crystal  space group  system  method  remark  result
cubic TiN (titanium nitride)  Fm-3m, no. 225  free-standing 1.6 nm diameter [100] nanowire, 90 atoms per repeat, as Ti45N45  r²SCAN  -  mean change in bond length on relaxing from the ideal cut -0.5 %; largest distance between nuclei across the wire 15.3 Å
hydrogenated amorphous silicon, with 10% H (modelled as H12Si108)  -  reaction Si-H + CH3OH → Si-OCH3 + H2 of one molecule with one Si-H bond, at one 1.5 Å bond picked for a low transition state, with the attacked Si bonded to H at 1.50, Si at 2.32, Si at 2.36 and Si at 2.37 Å, and the leaving H to 1 Si  PBE0-D3(BJ) on r²SCAN+rVV10 geometries  barely checked against measurements; a learned potential made the glass; other bonds change too; probably about 0.2 eV too low, to judge by coupled cluster on molecules; includes the molecule's move from another atom, where it may react more easily  activation barrier (from the molecule's lowest state beside the bond) 1.69 eV